Computed values

1. Sr$_2$OTe (P4/nmm), 2 GPa: HSE06 change in volume -3.901 %
2. chalcopyrite cadmium tin arsenide (I$\bar{4}$2d), +1.5% equibiaxial strain in (110): PBEsol strain normal to the (110) plane -1.135 %
3. Os$_2$YGeP (I4mm): HISS theoretical band gap 0.00 eV
4. CuNi$_2$Mo (I4/mmm), in the unit cell of MoPd$_2$Cu: r²SCAN density of states within about 0.2 eV of the Fermi level 0.878 states/eV per atom, mean Fermi velocity 2.137 10⁵ m/s, spin polarisation near the Fermi level 43.50 %, largest spin moment on one atom 0.628 μB